Computed values

[PBEsol+U+V] double perovskite strontium copper tellurate, element: Cu: mean U by linear response = 9.76 eV, mean V to the ligands by linear response = 1.26 eV, d share of the valence-band top by PBEsol+U+V = 2 %
[PBEsol+U+V] orthorhombic FeBrCl (Cmc2_1), element: Fe: mean U by linear response = 5.55 eV, mean V to the ligands by linear response = 0.07 eV, d share of the valence-band top by PBEsol+U+V = 8 %
[PBEsol+U+V] orthorhombic iron dititanate (Cmcm), element: Fe: mean U by linear response = 7.41 eV, mean V to the ligands by linear response = 1.03 eV, d share of the valence-band top by PBEsol+U+V = 34 %
[PBEsol+U+V] triclinic V4ZnCu3O14 (P1), element: Cu: mean U by linear response = 9.73 eV, mean V to the ligands by linear response = 1.31 eV, d share of the valence-band top by PBEsol+U+V = 4 %
[PBEsol+U+V] monoclinic V4Ni2O9 (Cc), element: V: mean U by linear response = 6.31 eV, mean V to the ligands by linear response = 1.14 eV, d share of the valence-band top by PBEsol+U+V = 48 %
[PBEsol+U+V] Ruddlesden–Popper V2Sr3O7, element: V: mean U by linear response = 6.60 eV, mean V to the ligands by linear response = 1.50 eV, d share of the valence-band top by PBEsol+U+V = 18 %
[PBEsol+U+V] monoclinic V2Mg2CuO8 (P2_1/c), element: Cu: mean U by linear response = 9.38 eV, mean V to the ligands by linear response = 0.98 eV, d share of the valence-band top by PBEsol+U+V = 6 %